DFT results

compound	space group	case	method	calculated energy band gap [eV]
IrRhNi₂Al₄	R3̄m, #166	(112̄0) facet, 4.2 Å thin film	r²SCAN+rVV10	0.00